DFT results

r2SCAN+rVV10 run on Pb₄MgSeS₄ [C2/m] finished: low-frequency dielectric constant = 76.0
DFT (r2SCAN) run on ordered BaHf₀.₅Zr₀.₅O₃ [Fm3̄m] finished: low-frequency dielectric constant = 44.6
DFT (r2SCAN) run on BaWO3F2 [P21] finished: low-frequency dielectric constant = 19.1
DFT (r2SCAN) run on chalcopyrite-type BeSiP₂ finished: low-frequency dielectric constant = 9.8